| Crystal | Symmetry | Case | Functional | Remark | Surface energy [J/m²] |
|---|---|---|---|---|---|
| LaNiSi(110) surface | I4_1md | 5.8 Å thick film | DFT-PBEsol | doubtful: it includes the strain energy of another functional's geometry | 1.4 |
| AgPAsI(110) surface | Pmm2 | 5.5 Å thick film | DFT-PBEsol | - | 0.1 |
| IrNiSi2(100) surface | Pmn2_1 | 3.5 Å thick film | DFT (LDA) | doubtful: it includes the strain energy of another functional's geometry | 2.3 |
| TiVSi2 | Immm | (100) surface, 3.4 Å film | DFT-PBEsol | - | 2.1 |
| wurtzite cadmium telluride(11-20) surface | P6_3mc | 11.7 Å thick film | DFT-PBE | - | 0.2 |
| Bi2O2Se | I4/mmm | (101) surface, 3.7 Å film | DFT-r2SCAN | doubtful: it includes the strain energy of another functional's geometry | 0.4 |
| IrBi2(010) surface | P2_1/c | 3.4 Å thick film | DFT-PBEsol | - | 0.8 |
| platinum digermanide(100) surface | Pnnm | 8.6 Å thick film | rSCAN | doubtful: it includes the strain energy of another functional's geometry | 1.6 |
| arsenopyrite iron sulfarsenide(100) surface | - | 10.4 Å thick film | DFT (LDA) | doubtful | 1.4 |
| ordered Hf0.5Ti0.5Si(100) surface | Pmn2_1 | 3.7 Å thick film | vdW-DF-cx | doubtful: it includes the strain energy of another functional's geometry | 2.3 |
| Cd3SeTe2(100) surface | Imm2 | 6.8 Å thick film | WC | doubtful: it includes the strain energy of another functional's geometry | 0.3 |
| disodium sulfide(001) surface | Pnma | 8.3 Å thick film | DFT-PBEsol | - | 0.4 |
| alpha-quartz GeO2 | P3121 | (0001) surface, 7.6 Å film | DFT-PBEsol | - | 0.9 |
| InGaAs2 | Cm | (010) surface, 6.2 Å film | DFT-PBEsol | - | 0.6 |
| Ti3MoSi2C6(100) surface | C2 | 9.7 Å thick film | DFT-r2SCAN | - | 1.6 |
| NiAsSe | P213 | (001) surface, 11.8 Å film | DFT-PBE | - | 0.4 |